Ta2NiP [Amm2] was studied in r2SCAN meta-GGA, where its average volume of tantalum atoms by Bader partitioning equals 14.2 Å^3, its average volume of nickel atoms by Bader partitioning equals 12.7 Å^3 and its average volume of phosphorus atoms by Bader partitioning equals 16.0 Å^3.